Compound & Case & Theory & Remark & G(product complex) − G(separated reactants) at 25 °C [kJ/mol] \\
\hline
F⁻-induced Si-Ge bond rupture with NH4⁺ present in the Si(OH)3-GeH3 cluster model of SiGe in aqueous media & associative route in 1 M pre-associated etchant with 3 extra explicit solvent waters & ωB97M-V/SMD//B3LYP-D4 & this method missed its lab check & -77.9 \\
the aqueous cleavage of the Al-As bond of Al(OH)2(H2O)-AsH2 (a cluster model of AlAs) by HF & 3 further explicit waters, etchant at 1 mol/L, a path on which the metal first binds the new group & LC-ωPBE-D3(BJ)/SMD//B3LYP-D4 & this method missed its lab check; includes the metal's uptake of water; the metal may hold too few waters & -108.2 \\
breaking of the germanium-germanium bond in Ge(GeH3)(OH)2-GeH3 (a molecular model of germanium) by the OH⁻ ion in water & with 2 extra explicit water molecules and 1 M etchant, via an associative route & LC-ωPBE-D3(BJ)/SMD//B3LYP-D4 & this method missed its lab check & -9.5 \\
In-Sb bond-breaking step in wet etching of InSb (modeled by the InCl2(H2O)-SbH2 cluster) by liquid water & hydrolysis in pure H₂O, 3 explicit waters in addition to the reactants & LC-ωPBE-D3(BJ)/SMD//B3LYP-D4 & this method missed its lab check; includes the metal's uptake of water; the metal may hold too few waters & 52.8 \\
Si-Sn bond-breaking step in wet etching of SiGeSn (modeled by the SiF3-SnH3 cluster) by liquid water & extra explicit H2O: 3, medium: pure water, mechanism: associative & DLPNO-CCSD(T)/CBS//B3LYP-D4 plus ωB97M-V/SMD solvation & this method missed its lab check & -69.8 \\
the aqueous cleavage of the Si-O bond of Si(OH)3-OAl(OH)2(H2O) (a cluster model of a silicate of Al) by water (helped by H3PO4) & 3 further explicit waters, etchant at 1 mol/L, associative path & ωB97M-V/C-PCM//B3LYP-D4 & this method missed its lab check; includes the metal's uptake of water; the metal may hold too few waters; forms with a further bridge, which can be much lower, were left out & 7.1 \\
aqueous-phase scission of the aluminum–oxygen bond in Al(OH)F(H2O)-OAl(OH)2(H2O) (a molecular model for Al2O3) by H2O2 (whose oxygen–oxygen bond stays intact) & 3 extra explicit H2O, [etchant] = 1 M, incoming ligand coordinates to the metal first & ωB97M-V/C-PCM//B3LYP-D4 & this method missed its lab check; includes the metal's uptake of water; the metal may hold too few waters; forms with a further bridge, which can be much lower, were left out & -16.4 \\
the aqueous cleavage of the Si-Si bond of SiF3-Si(SiH3)2GeH3 (a cluster model of SiGe) by HF2⁻ & 3 further explicit waters, etchant at 1 mol/L, associative path & ωB97M-V/SMD//B3LYP-D4 & this method missed its lab check & -142.7 \\